According to r²SCAN+D4, VBr5 [C2/m, No. 12] has a density of 4.34 g/cm³ and an energy above competing phases of 35 meV/atom.
According to optB86b-vdW, BiZnO2Br [P4mm, No. 99] has a density of 6.73 g/cm³ and an energy above competing phases of 61 meV/atom.
At the r2SCAN level, K2La2Ti3O10 [I4/mmm, No. 139] shows a density of 4.89 g/cm³, an energy above competing phases of -5 meV/atom and a cohesive energy of 6.38 eV/atom.
According to r2SCAN, HgMo6Se8 [R-3, No. 148] has a density of 7.23 g/cm³, an energy above competing phases of 54 meV/atom, a cohesive energy of 4.17 eV/atom and a states at Fermi level of 0.40 per eV per atom.